Calculated properties

Compound, Symmetry, System, Functional, Atomic volume [Å3/atom]
orthorhombic SrBa3Ti4O12, Amm2, -, r2SCAN meta-GGA, 13
tetragonal Sc6Cu2Ga3Sn, I4mm, -, MACE-MPA-0 (machine-learned potential), 19
tetragonal SrPtCuGa2, P4/nmm, under biaxial strain of +1.5% in the (001) plane, r2SCAN meta-GGA, 19
monoclinic Y2Cr2C3, C2/m, -, PET-OMat-S (machine-learned potential), 13
rhombohedral In5Al3N4Sb4, R3m, -, PET-OMAD-S (machine-learned potential), 20
rhombohedral Nb7Co6, R-3m, +1% [11-20] uniaxial strain, r2SCAN meta-GGA, 14
orthorhombic TaCoSi, Cmcm, -, DFT (PBEsol), 13
tetragonal MgRh4Al3, P4/mmm, -, r2SCAN meta-GGA, 13